Calculated properties

Calculations on the (0001) RhPt2Sn4 surface (space group R-3m) (slab: large) with learned potential, on a structure that it relaxed and DFT didn't yield a MLIP adsorption energy of OH at the MLIP-relaxed geometry, without DFT relaxation of -0.03 eV, a MLIP adsorption energy of OOH at the MLIP-relaxed geometry, without DFT relaxation of 3.58 eV and an adsorption energy of OH relative to that of OOH from a machine-learned interatomic potential (geometry optimized with the potential, not with DFT) of -3.61 eV.
Calculations on CsYZn2Te4 (space group P-3m1) with HSE06+D3 yield a calculated smallest direct gap of 1.81 eV, a calculated E_g^SOC of 1.26 eV, a crystallographic density D_x of 5.55 g/cm³ and an energy above the convex hull of competing phases of 71 meV per atom.
Calculations on the (11-20) NaSnP surface (space group R3m) with r2SCAN+rVV10 yield an E_surf of 0.8 J/m².
Calculations on Sc3CO2 (space group C2/c) with PBEsol yield a crystallographic density D_x of 4.38 g/cm³, an energy above the convex hull of competing phases of -44 meV per atom and a DOS at the Fermi level of 0.21 per eV per atom.